- the reaction Ir(C2H4)2(acac)* → Ir(C2H4)(acac)* + C2H4* on Ir(111) precovered with 2.5 acac per nm², 1.61 nm² cell, acac: acetylacetonate: rev-vdW-DF2 (remark: the barrier may be far too high, as the path may not begin at the reactant's lowest pose) breaking Ir-C bond distance at the TS 2.94 Å, absolute value of the transition-state imaginary frequency, frozen slab 82 cm⁻¹, net Bader charge on the adsorbate in the activated complex -0.34 e, ΔZPE‡ (forward) -0.05 eV